Formula	System	Functional	net unpaired spin inside the atomic Voronoi polyhedron [electrons]
monoclinic HfO<sub>2</sub>	W dopant on a Hf site neighboring an O self-interstitial, charge -1, spin 1/2, about C1 symmetry, nucleus: Hf with 8 O at 2.06 to 2.44 Å, 3.4 Å from the atom with the most spin	DD-PBE0 on HSE06 geometries	0.004